DFT results

With r2SCAN+rVV10, we obtain for the etch step *TiF + *O + HF(g) + H2O(g) → *TiF-F + *O-H + H2O(g) (HF splitting its H-F bond over TiF and O, with H2O as the proton's relay) on fluorinated (110) facet of rutile-phase TiO2 bearing 5.2 terminally bonded and 5.2 bridge-bonded fluorine atoms per nm² (1.15 nm² surface cell) (remark: sensitive to the slab's thickness; the saddle covers only a later part of the step; the surface is metastable, as it has a lower form) a Bader charge on the reacting Ti atom in the transition state of 2.40 e and a Bader charge on the reacting F atom in the transition state of -0.64 e.